{"formula": "c-BN", "xc": "RPA@r2SCAN", "energy difference ΔE with respect to the P63/mmc phase [meV per atom]": -11.95}